Crystal & Symmetry & Theory & Estimated depth of the Ce³⁺ 5d level below the conduction band edge [eV] \\
\hline
Cs2NaLuF6 & Fm-3m & PBEsol, at the ground state's structure & 0.59 \\